Simulation summary

r2SCAN gives Fe3Mn2Ge (I4_1/amd) a maximum atomic magnetic moment μ_max of 3.34 μB, a saturation magnetisation μ_0M_s of 2.20 T, a Fermi-level spin polarization magnitude of 13 % and an energy of the lowest non-ferromagnetic order relative to the ferromagnetic state of 59 meV per magnetic atom.

r2SCAN gives Ga2BeS4 (I-4) a formation energy from the elements of -0.94 eV/atom.

the study of a defect (r2SCAN, against HSE06's band edges) gives a Zr-on-In substitution (Zr(In)) in In2Ca3O6 (Pmc2_1) a ΔEf of the defect at midgap under optimal growth conditions for its formation of -0.76 eV.

RPBE gives Ga2NiY(0 1 0) (Cmcm) a DFT-RPBE adsorption energy Ead of molecularly adsorbed N2 of -0.29 eV.

r2SCAN predicts that InMgSm(11-20) (P-62m) has an E_surf of 1.10 J/m².

the study of a defect (r2SCAN, against HSE06's band edges) gives a Sn-on-Al substitution (Sn(Al)) in Al2Sr2O5 (Ima2) a ΔEf of the defect at midgap under optimal growth conditions for its formation of -0.15 eV.

r2SCAN predicts that Pb2AuNa (Cmcm) has a density of 9.73 g/cm3, an energy relative to the most stable decomposition products of -22 meV/atom, an E_coh per atom of 2.79 eV/atom and a DOS(EF) of 0.35 per eV per atom.

r2SCAN gives ThGe (Pnma) a formation energy from the elements of -0.81 eV/atom.

HSE06 predicts that ThBa2O4 (Pbam) has a net spin moment of 0.00 μB per atom.

r2SCAN gives MoTa8Tm7C16 (P-1) (remark: 4f moments left out) a net spin moment of 0.00 μB per atom.

r2SCAN predicts that the (010) surface of Hf3TiN (C2/m) has an E_surf of 1.83 J/m².

r2SCAN+rVV10 predicts that TcSn7Ag16Te8S16(1 1 0) (Fmm2) (remark: perhaps lowered by a distortion) has an E_surf of 0.49 J/m².

HSE06 predicts that La2ZrO5 (Pnma) has a computed minimum vertical gap between the valence and conduction bands of 5.21 eV.

r2SCAN+rVV10 predicts that HgCdAsBr (Pmma) has a compression modulus of 27 GPa.

r2SCAN+rVV10 gives PtCo4 (I4/m) a shear modulus of 87 GPa and an E-modulus of 230 GPa.

r2SCAN gives PdGd2Ge2 (C2/m) a formation energy from the elements of -0.97 eV/atom.